Simulation summary

Q: What does PBE give for the (0001) surface of NaW2P3 (P63/mmc) (another cut)?
A: The surface energy per unit area is 1.07 J/m².

Q: What does r2SCAN give for the (001) surface of Ni$_{3}$Cu$_{2}$Be$_{4}$Zn$_{2}$ intermetallic (I4/mmm) (spin-unpolarized)?
A: The surface energy per unit area is 1.25 J/m².

Task: estimate the r2SCAN+D4 result for the (151) Li$_{3}$OI surface (Cmcm).
Answer: surface energy per unit area 0.11 J/m²

Q: What does r2SCAN give for the (001) surface of potassium iridium arsenide KIr$_{2}$As$_{2}$ (I4/mmm)?
A: The surface energy per unit area is 0.34 J/m².

Task: estimate the PBE result for the (0001) surface of Y$_{5}$Pb$_{3}$ intermetallic (P6$_{3}$/mcm) (alt. termination).
Answer: surface energy per unit area 0.98 J/m²

Q: What does r2SCAN give for the (11-21) surface of Mg2Sn (P-62m)?
A: The surface energy per unit area is 0.61 J/m².

Q: What does r2SCAN give for the (0001) surface of Ca2Co4Al9Si5 (P-3m1) (no spin)?
A: The surface energy per unit area is 1.13 J/m².

Task: estimate the r2SCAN result for the (010) surface of calcium copper silicide Ca$_{2}$CuSi$_{2}$ (Cmcm).
Answer: surface energy per unit area 0.56 J/m²

Q: What does r2SCAN+rVV10 give for the (111) surface of NbRhSn (F-43m) (remark: may be polar)?
A: The surface energy per unit area is 2.25 J/m².

Q: What does r2SCAN+rVV10 give for the (011) surface of RaSeS (Fmmm) (another cut)?
A: The surface energy per unit area is 0.55 J/m².

Task: estimate the PBE result for the (10-11) surface of millerite (NiS) (R3m) (no spin) (remark: perhaps lowered by a distortion).
Answer: surface energy per unit area 0.52 J/m²

Task: estimate the r2SCAN result for the (021) surface of Li$_{2}$PtO$_{3}$ (lithium platinate) (C2/m) (remark: may be polar).
Answer: surface energy per unit area 1.50 J/m²

Task: estimate the r2SCAN+rVV10 result for the (010) surface of TaWMo intermetallic (Fmm2).
Answer: surface energy per unit area 3.37 J/m²

Task: estimate the r2SCAN+rVV10 result for the (01-11) surface of BaPdBiH (P3m1).
Answer: surface energy per unit area 0.64 J/m²

Task: estimate the r2SCAN result for the (11$\bar{2}$1) surface of silver gold tin oxide Ag$_{5}$Au$_{3}$Sn$_{4}$O$_{12}$ (P$\bar{6}$2m).
Answer: surface energy per unit area 0.99 J/m²

Task: estimate the r2SCAN+rVV10 result for the (0001) surface of zinc hafnium sulfide Zn$_{2}$HfS$_{4}$ (P$\bar{3}$m1) (alt. termination).
Answer: surface energy per unit area 0.39 J/m²

Task: estimate the r2SCAN+rVV10 result for the (100) surface of BaGa2Te4 (P4/nbm).
Answer: surface energy per unit area 0.34 J/m²

Task: estimate the r2SCAN+rVV10 result for the (100) surface of potassium indium chloride KIn$_{3}$Cl$_{4}$ (P2$_{1}$/m).
Answer: surface energy per unit area 0.26 J/m²

Task: estimate the r2SCAN result for the (100) surface of BaNi$_{4}$In intermetallic (F$\bar{4}$3m).
Answer: surface energy per unit area 0.59 J/m²

Q: What does r2SCAN+rVV10 give for the (0001) surface of cerium thorium oxide CeThO$_{4}$ (R$\bar{3}$m) (alt. termination)?
A: The surface energy per unit area is 2.26 J/m².

Q: What does r2SCAN give for the (001) surface of lanthanum palladium silicide LaPdSi$_{3}$ (I4mm)?
A: The surface energy per unit area is 1.45 J/m².

Q: What does PBE give for the (100) surface of nickel vanadium sulfide Ni$_{3}$VS$_{4}$ (P$\bar{4}$3m) (spin-unpolarized)?
A: The surface energy per unit area is 0.60 J/m².

Task: estimate the r2SCAN+rVV10 result for the (001) surface of BaNH (barium imide) (P4/nmm).
Answer: surface energy per unit area 0.18 J/m²

Task: estimate the PBE result for the (101) surface of Th$_{2}$Hg intermetallic (I4/mcm).
Answer: surface energy per unit area 1.05 J/m²

Q: What does r2SCAN+rVV10 give for the (102) surface of PtS (platinum(II) sulfide) (P4$_{2}$/mmc) (remark: may be polar)?
A: The surface energy per unit area is 1.39 J/m².

Q: What does r2SCAN give for the (20$\bar{2}$3) surface of ScCuSn intermetallic (P6$_{3}$mc)?
A: The surface energy per unit area is 1.47 J/m².

Q: What does PBE give for the (0001) ordered Cs$_{0.5}$Li$_{0.5}$ZrS$_{2}$ surface (R$\bar{3}$m) (alt. termination)?
A: The surface energy per unit area is 0.69 J/m².

Q: What does r2SCAN give for the (100) ordered BaNiGa$_{1.5}$Al$_{0.5}$ surface (Cm) (spin-unpolarized)?
A: The surface energy per unit area is 0.68 J/m².

Task: estimate the r2SCAN+rVV10 result for the (10-14) surface of ilmenite-type CuVO3 (R-3).
Answer: surface energy per unit area 0.84 J/m²

Q: What does PBE give for the (10$\bar{1}$4) surface of barium tantalum nitride BaTaN$_{2}$ (R$\bar{3}$m)?
A: The surface energy per unit area is 0.36 J/m².

Task: estimate the PBE result for the (001) surface of ZrS (P4/nmm).
Answer: surface energy per unit area 0.26 J/m²

Q: What does r2SCAN give for the (010) surface of ZrGa2 (Cmcm)?
A: The surface energy per unit area is 0.59 J/m².